Calculated properties

Crystal & Space group & System & experimental value & Functional & Remark & Theoretical bandgap [eV] \\
\hline
GaAl2AsSb2(100) & I-4m2 & 6.4 Å slab & - & TASK & - & 0.46 \\
NbPtAu & Cmcm & - & - & PBEsol+DMFT & - & 0.00 \\
titanium digermanide & P21/m & - & TiGe2 (Fddd): band gap 0 eV (metallic, no gap) & PBEsol+DMFT & - & 0.00 \\
SnPb7S2Se4Te2 & I4/mmm & - & - & HSE & - & 0.40 \\
SrAg2InGa & Imm2 & (010) surface, 8.9 Å film & - & r2SCAN+SOC & - & 0.00 \\
ScPt2Zn2Ga2 & R-3m & (0001) surface, 20.7 Å film & - & GGA-PBEsol & - & 0.00 \\
HfZr2Zn3(110) & P4/mmm & 4.6 Å slab & - & HSE & - & 0.00 \\
Cd4SnSe5(100) & I4/mmm & 8.0 Å slab & - & HSE & - & 1.67 \\
Ta2TiMo5 & Fmmm & - & - & HSE & - & 0.00 \\
ordered Sn0.5Ge0.5Se & P21/m & - & - & HISS & - & 1.37 \\
MoPt3Pd3 & P63/m & - & - & HSE & - & 0.00 \\
CrPd4 & I4/m & (110) surface, 8.6 Å film & - & GGA-PBEsol & not the ground state & 0.00 \\
VPdS2 & P-6m2 & - & - & DFT-LDA & - & 0.00 \\
Sc3IrGa2Al3(10-10) & P-62m & 5.7 Å slab & - & HSE & - & 0.00 \\
NH4At(110) & P-43m & 6.2 Å slab & - & HISS & - & 3.70 \\
rock-salt CdS & Fm-3m & - & CdS (greenockite, P63mc): band gap 2.4 eV & WC & doubtful: the gap is so narrow that the bands may be crossed or inverted & 0.07 \\
ordered Mg0.25Zn0.25Cd0.25Hg0.25Te & I-4 & - & - & HSE & - & 1.56 \\
ordered Y3Ag2Al0.5Ga0.5 & I4/mmm & - & - & GGA-PBEsol & - & 0.00 \\
Cs2HgClBr3(100) & Immm & 10.9 Å slab & - & BEEF-vdW & - & 1.53 \\
MnFe7 & I4/mmm & (100) surface, 3.9 Å film & - & HISS & - & 0.00 \\
AlVO4 & Cmcm & - & - & WC & - & 3.12 \\
CsAuSe3(001) & C2/c & 10.6 Å slab & - & HSE & - & 2.42 \\
Ba4BiI5 & Immm & (100) surface, 10.3 Å film & - & HSE & - & 1.42 \\
WVO4(010) & Pbcn & 11.0 Å slab & - & HSE & not the ground state & 1.06 \\